bare cubic TaN(100), recoil ejection of Ta from the surface, Ta recoil perpendicular to and away from the surface, site 0.35 Å below the outermost atom, 5 Ta–N surface bonds, cell area 0.77 nm², 0 K
functional: r2SCAN molecular dynamics
remark: not checked against measurements; r2SCAN probably overstates the slab's magnetism
outward kinetic energy of escaped tantalum (estimated, 9.477 eV recoil): 0.14 eV
outward kinetic energy of escaped tantalum (estimated, 13.27 eV recoil): 4.02 eV